DFT results

According to PET-OMAD-S (machine-learned potential), HfSiC2 [#186] (+1.5% biaxial strain in the (0001) plane, other dimensions held) has an energy relative to the unstrained cell of 6.699 meV/atom and a mean in-plane stress, positive in tension of 5.314 GPa.
According to MACE-MPA-0 (machine-learned potential), KAsO2 [Pbcm] (-1% biaxial strain in the (100) plane) has an energy relative to the unstrained cell of 1.011 meV/atom and a mean in-plane stress, positive in tension of -0.846 GPa.
According to WC, ordered Ga0.25Al0.75N [#215] (+1% biaxial strain in the (001) plane) has an energy relative to the unstrained cell of 1.660 meV/atom and a mean in-plane stress, positive in tension of 2.561 GPa.
According to EAM (force field), TiFe5Co6 [P2/m] (+2.25% shear strain between [001] and [010]) has an energy relative to the unstrained cell of 2.247 meV/atom and a shear stress of 2.729 GPa.
According to PET-OMat-S (machine-learned potential), Ni4ZnO5 [#71] (-2.25% biaxial strain in the (001) plane, other dimensions held) has an energy relative to the unstrained cell of 13.06 meV/atom and a mean in-plane stress, positive in tension of -10.16 GPa.
At the PBE+D3(BJ) level, NbW2MoSe8 [#25] (+1.5% uniaxial strain along [001]) shows an energy relative to the unstrained cell of 2.307 meV/atom and a uniaxial stress, positive in tension of 2.470 GPa.
According to MACE-MPA-0 (machine-learned potential), ordered NbAs0.5P0.5 [#7] (+3% biaxial strain in the (001) plane) has an energy relative to the unstrained cell of 29.89 meV/atom and a mean in-plane stress, positive in tension of 9.130 GPa.
At the MACE-MPA-0 (machine-learned potential) level, Zr2MnCoSe2 [R3m] (-2% biaxial strain in the (0001) plane) shows an energy relative to the unstrained cell of 6.875 meV/atom and a mean in-plane stress, positive in tension of -3.136 GPa.
According to WC, a nanosheet of WS2 (tungsten disulfide) (+4.5% uniaxial strain along a shortest lattice vector, other dimensions held) has an energy relative to the unstrained cell of 24.27 meV/atom and a uniaxial stress, positive in tension of 5.787 N/m.
At the EAM (force field) level, FeCoPtNi [#47] (+1% biaxial strain in the (001) plane) shows an energy relative to the unstrained cell of 0.815 meV/atom and a mean in-plane stress, positive in tension of 1.060 GPa.
At the PET-OMat-S (machine-learned potential) level, BaSrMgReO6 [F-43m] (+1.5% uniaxial strain along [001], other dimensions held) shows an energy relative to the unstrained cell of 1.789 meV/atom and a uniaxial stress, positive in tension of 2.796 GPa.
According to DFT-LDA, PtCu [#99] (-4.5% uniaxial strain along [100]) (remark: doubtful) has an energy relative to the unstrained cell of 19.92 meV/atom.
According to DFT (PBEsol), ordered Sc0.6In0.4N [#12] (-0.5% uniaxial strain along [001]) has an energy relative to the unstrained cell of 0.359 meV/atom and a uniaxial stress, positive in tension of -1.710 GPa.
At the revTPSS level, tetragonal PTO (+1.6% biaxial strain in the (001) plane) shows an energy relative to the unstrained cell of 5.174 meV/atom and a mean in-plane stress, positive in tension of 4.667 GPa.
At the optB88-vdW level, hexagonal lanthanum oxysulfide (+2.4% biaxial strain in the (11-20) plane) shows an energy relative to the unstrained cell of 11.57 meV/atom and a mean in-plane stress, positive in tension of 3.857 GPa.
At the PET-OMat-S+D3(BJ) (machine-learned potential) level, wurtzite ZnSe [P63mc] (+1.5% biaxial strain in the (0001) plane) shows an energy relative to the unstrained cell of 3.900 meV/atom and a mean in-plane stress, positive in tension of 1.809 GPa.
According to DFT (PBEsol), tetragonal BaTiO3 [P4mm] (+1% uniaxial strain along [001], other dimensions held) has an energy relative to the unstrained cell of 0.367 meV/atom and a uniaxial stress, positive in tension of 1.264 GPa.
At the DFT (PBEsol) level, Zn2AsI [R3m] (+2% biaxial strain in the (0001) plane, other dimensions held) shows an energy relative to the unstrained cell of 7.322 meV/atom and a mean in-plane stress, positive in tension of 2.219 GPa.
According to DFT (PBEsol), BiNiO3 (bismuth nickelate) [#161] (+1% biaxial strain in the (0001) plane, other dimensions held) has an energy relative to the unstrained cell of 2.406 meV/atom and a mean in-plane stress, positive in tension of 3.878 GPa.
According to DFT (PBE), InP3O9 (indium metaphosphate) [#9] (+1.6% biaxial strain in the (001) plane, other dimensions held) has an energy relative to the unstrained cell of 2.241 meV/atom and a mean in-plane stress, positive in tension of 2.064 GPa.
At the PET-MAD-S 1.6 (machine-learned potential) level, a nanosheet of SnPbSSe (-1.5% biaxial strain in its plane) shows an energy relative to the unstrained cell of 3.282 meV/atom and a mean in-plane stress, positive in tension of -0.780 N/m.
According to PET-OMat-S (machine-learned potential), SiGe [P-3m1] (+1.2% biaxial strain in the (0001) plane) has an energy relative to the unstrained cell of 3.445 meV/atom and a mean in-plane stress, positive in tension of 2.069 GPa.
According to DFT (PBE), 27R-SiC [R3m] (+0.75% uniaxial strain along [1-100]) has an energy relative to the unstrained cell of 0.825 meV/atom and a uniaxial stress, positive in tension of 3.425 GPa.
According to PET-OMat-S (machine-learned potential), ordered In0.25Al0.75P0.25As0.75 [#6] (-1.6% uniaxial strain along [001]) has an energy relative to the unstrained cell of 1.800 meV/atom and a uniaxial stress, positive in tension of -1.503 GPa.
According to DFT (PBEsol), epsilon-iron monosilicide [#198] (-2% biaxial strain in the (111) plane) has an energy relative to the unstrained cell of 14.72 meV/atom and a mean in-plane stress, positive in tension of -11.02 GPa.
At the DFT (PBE) level, Cd2Hg2ZnTe5 [R3m] (+1.5% biaxial strain in the (0001) plane, other dimensions held) shows an energy relative to the unstrained cell of 3.621 meV/atom and a mean in-plane stress, positive in tension of 1.166 GPa.
At the PET-OMat-S (machine-learned potential) level, VSnO4 [#65] (+2.4% shear strain between [100] and [001]) shows an energy relative to the unstrained cell of 2.408 meV/atom and a shear stress of 2.839 GPa.
According to EAM (force field), AuBe5-type ZrNi5 [#216] (-0.8% biaxial strain in the (111) plane) has an energy relative to the unstrained cell of 1.275 meV/atom and a mean in-plane stress, positive in tension of -2.202 GPa.
According to DFT-LDA, zinc-blende BP [F-43m] (+1.2% biaxial strain in the (110) plane) has an energy relative to the unstrained cell of 4.009 meV/atom and a mean in-plane stress, positive in tension of 5.288 GPa.
According to DFT (PBE), Sr4AgCuO8 [#12] (-4.5% biaxial strain in the (001) plane, other dimensions held) has an energy relative to the unstrained cell of 51.14 meV/atom and a mean in-plane stress, positive in tension of -14.34 GPa.
According to PBE+D3, Hg2SeTe [R3m] (-2% uniaxial strain along [0001]) has an energy relative to the unstrained cell of 1.795 meV/atom and a uniaxial stress, positive in tension of -0.844 GPa.
According to DFT (PBEsol), HfZrO4 [Pmmn] (+1.5% biaxial strain in the (001) plane) has an energy relative to the unstrained cell of 8.434 meV/atom and a mean in-plane stress, positive in tension of 8.458 GPa.